Benchmark for pyrochlore La2Sn2O7

Band gap
- calculated, SCAN: 3.52 eV
- calculated, GGA-PBE: 2.38 eV
- calculated, vdW-DF3-opt1: 2.86 eV
- calculated, r2SCANh: 4.41 eV
- calculated, revTPSS: 2.90 eV
- calculated, GW (G₀W₀@r2SCAN): 4.66 eV
- calculated, TASK: 4.39 eV
- calculated, DD-r2SCANH with spin-orbit coupling: 5.46 eV
- calculated, DFT-LDA: 2.80 eV
- calculated, GGA-PBEsol: 2.83 eV
- calculated, PBE0: 5.16 eV
- calculated, PBEsol+D3: 2.83 eV
- calculated, r²SCAN: 3.52 eV
- calculated, HSE: 4.40 eV
- lab: 4.3 eV (pyrochlore)
- lab: 3.93 eV (optical gap, cubic, hydrothermal powder, 13 nm crystallites, from absorption edge, UV-vis diffuse reflectance)
- lab: 4.5 eV (pyrochlore)